When a C atom (bonded to 2 O and C) of intact adsorbed acetic acid on amorphous Al2O3 with 7.2 F per nm² (coverage 0.90 per nm²) is calculated with HSE06 ΔSCF on r2SCAN+rVV10 geometries (remark: not checked against measurements; one small patch, and a learned potential made the glass; the surface is metastable, as it has a lower form; less sure, as electrons probably drifted into a level that the hole pulls down), the core-level C 1s binding-energy shift (relative to C bonded to 2 O and C in gaseous AcOH) is 1.57 eV.